Simulation summary

Fe₂CoGe (space group Pmmn), (100) surface plane by r²SCAN => work function φ 4.6 eV
PbZrO₄ (space group P2/c) by r²SCAN => cell volume per atom 13 Å^3/atom
PbY₂Te₄ (space group P2/m) by r2SCAN+rVV10 => shear modulus 24 GPa, modulus of elasticity 59 GPa
SrGeTeO₆ (space group P312), (112̄2) surface plane by r2SCAN+rVV10 => surface energy σ 1.2 J/m²